Simulation summary

With PBE, we obtain for NaSbSe2 [#166] a ΔH_f of -0.64 eV atom⁻¹.